additional ruthenium atom in the amorphous GeSe matrix, charge state q = +2, electron chemical potential at midgap, average over the cells' most stable sites / PBEsol on r²SCAN geometries (remark: not checked against measurements; a learned potential made the glass; the glass settled further in some cells) / solution energy referenced to bulk Ru 0.04 eV / formation energy with μ_Ru set to the energy of an isolated Ru atom -7.73 eV
orthorhombic Ni2Si [Pnma], K replacing Ni (KNi), most favorable crystallographically distinct site, rich conditions limited only by the pure elements or spontaneous vacancies, no other intermetallics or compounds included / optB86b-vdW on r²SCAN geometries (remark: not checked against measurements) / dissolution energy of K from bulk K (Ni-rich) 5.80 eV / dissolution energy of K from bulk K (Si-rich) 5.00 eV
hexagonal TiB2 [P6/mmm], Ga replacing Ti (GaTi) / RPBE on r²SCAN geometries (remark: not checked against measurements; may not be converged with the cell's size) / solution energy of Ga relative to bulk Ga and bulk Ti 5.33 eV
MoP [P-6m2], Fe on P's site, rich limits set by the pure elements or spontaneous vacancies, ignoring other compounds / optB86b-vdW on r²SCAN geometries (remark: not checked against measurements) / dissolution energy of Fe from bulk Fe (Mo-rich) 1.79 eV / dissolution energy of Fe from bulk Fe (P-rich) 3.16 eV